DFT results

TASK run on an O vacancy with added H near the interface of amorphous SiO2 on amorphous InGaZnO4, 6.4 Å into the amorphous InGaZnO4 from interface 1 (remark: one site in one model; the glass itself may hold the carrier; the passivant doesn't stay bonded at the defect; includes a wider rearrangement of the stack; an unsure charge correction; the same calculation in HSE06 missed its lab check) finished: thermodynamic charge-state transition energy (+3/+1) measured from the valence band top of amorphous InGaZnO4 = 2.14 eV
HISS run on defect complex of Al_Ga and F near the interface of amorphous Al2O3 on amorphous InGaZnO4, d_int = 2.2 Å (in a-InGaZnO4, from interface #1) (remark: one site in one model; a metastable level in HSE06; an unsure charge correction; the same calculation in HSE06 missed its lab check) finished: thermodynamic charge-state transition energy (0/-1) measured from the valence band top of amorphous InGaZnO4 = 1.29 eV